Q: What does VASP (PBEsol with hybrid band edges) give for 4H-SiC grown at T = 2000 °C with anion share 1 and doped with Al to 10^19.4 cm^-3?
A: The log10 of the free hole concentration p in cm⁻³ is 17.00, the common logarithm of the compensating charge per cubic centimetre is 16.14, the log₁₀ of the solubility C_sol in cm⁻³ is 20.11 and the solute supersaturation Δμ is -0.538 eV.

Task: estimate the VASP (PBEsol with hybrid band edges) result for Ge, doped with 10^15.2 cm⁻³ Ga, grown at 900 °C.
Answer: log10 of the free hole concentration p in cm⁻³ 15.20, acceptor level EA 0.00817 eV, log₁₀ of the solubility C_sol in cm⁻³ 20.67 and solute supersaturation Δμ -1.89 eV

Task: estimate the HSE06 defect energies in mass action result for WS₂ with Nb impurities at 10^17 cm⁻³, grown at 900 °C under conditions corresponding to 0 on a scale from anion-poor (0) to anion-rich (1).
Answer: log10 of the free hole concentration p in cm⁻³ 16.38 and solute supersaturation Δμ -1.18 eV

Q: What does VASP (PBEsol) give for SnS with Na impurities at 10^19 cm⁻³, grown at 400 °C under conditions corresponding to 1 on a scale from anion-poor (0) to anion-rich (1)?
A: The log10 of the free hole concentration p in cm⁻³ is 19.44 and the solute supersaturation Δμ is -0.346 eV.

Task: estimate the VASP (PBEsol) result for Li/Ge co-doped SnSe (Li: 10^19.6 cm⁻³, Ge: 10^20.3 cm⁻³, growth temperature: 450 °C, anion share: 1).
Answer: log10 of the free hole concentration p in cm⁻³ 20.04, common logarithm of the compensating charge per cubic centimetre 13.71, log₁₀ of the solubility C_sol in cm⁻³ 20.36 and solute supersaturation Δμ -0.190 eV

Task: estimate the DFT code (r2SCAN) result for B-doped diamond (C) with a dopant concentration of 10^17.5 cm⁻³, annealed at 600 °C after growth at 800 °C and a hydrogen pressure of 10^−1 bar (remark: hydrogen from H2 or its compound with the anion, whichever gives it the lower chemical potential).
Answer: log10 of the free hole concentration p in cm⁻³ 16.42, log₁₀ of the solubility C_sol in cm⁻³ 18.31 and solute supersaturation Δμ -0.320 eV

Task: estimate the DFT code (r2SCAN) result for ZnTe, doped with 10^19.4 cm⁻³ Na, grown at 300 °C with anion share 1.
Answer: log10 of the free hole concentration p in cm⁻³ 18.38, common logarithm of the compensating charge per cubic centimetre 15.52 and solute supersaturation Δμ 0.474 eV

Q: What does our DFT code (r2SCAN) give for GaP with Mg impurities at 10^18.4 cm⁻³, grown at 1000 °C under conditions corresponding to 0.7 on a scale from anion-poor (0) to anion-rich (1)?
A: The log10 of the free hole concentration p in cm⁻³ is 18.30 and the solute supersaturation Δμ is -0.440 eV.

Task: estimate the DFT code (r2SCAN) result for a crystal of WSe₂ with niobium doping of 10^19 per cm³, thermally annealed at 425 °C following 1000 °C growth at anion share 0.3 under hydrogen at 10^−3.5 bar.
Answer: log10 of the free hole concentration p in cm⁻³ 18.62 and solute supersaturation Δμ -1.04 eV